Computed values

Calculations on a free-standing (011) film of 8 cation layers cut from polar orthorhombic (Pca21) ZrO2 (polar axis c, with 3 HCl taken up on each face per 38 Å² cell) with r2SCAN+rVV10 (remark: not checked against measurements; it may have no barrier to the lower form; only metastable) yield a mean bond length of Cl bound to 1 cation (at the polarization's positive face) of 2.55 Å, a mean Bader charge of Cl bound to 1 cation (at the polarization's positive face) of -0.65 e, an average cation–ClH bond length for 1-fold coordinated ClH on the positive polar surface of 2.83 Å, a mean net charge from Bader analysis of ClH with 1 cation neighbour on the polarisation's positive face of -0.06 e, a mean M–(μ_3-O) bond distance on the face with positive bound charge of 2.10 Å and an average q_Bader of O bound to 3 cations (P+ face) of -1.30 e.

With r2SCAN+rVV10, we obtain for SiMe3(NHSiMe3) adsorbed on β-Si3N4(0001) with 6.0 NH2 and 6.0 NH per nm² (associative (non-dissociative) adsorption at 0.67 nm⁻²) (remark: not checked against measurements) an E_ad (negative values indicate attraction to the surface) of -0.64 eV.

With r2SCAN+rVV10, we obtain for a C atom (in a molecule with no bond to the surface; bonded to 2 O and C) of intact adsorbed EtCOOH on am-SiO₂ with a surface OH concentration of 4.1 per nm² (adsorbed at an areal density of 0.69/nm²) (remark: one small patch, and a learned potential made the glass; the surface is metastable, as it has a lower form) a distance from C to its nearest bonded O neighbour of 1.22 Å, a longest C–O bond length of 1.33 Å, a r(C-C) of 1.50 Å and a height above the topmost non-hydrogen atom of the adsorbate-free surface of -0.8 Å.

Calculations on interstitial Mg in amorphous Ta₂O₅ (+2 charge state, Fermi level at the middle of the gap, averaged over supercells using the most stable site in each) with DFT (r2SCAN) (remark: not checked against measurements; a learned potential made the glass) yield a heat of solution relative to bulk Mg of -4.67 eV and a solution energy relative to a free Mg atom of -6.38 eV.